DFT results

[r²SCAN] Mn2AlIn in P4/mmm (remark: doubtful): orbital moment of the most magnetic element = 0.011 μ_B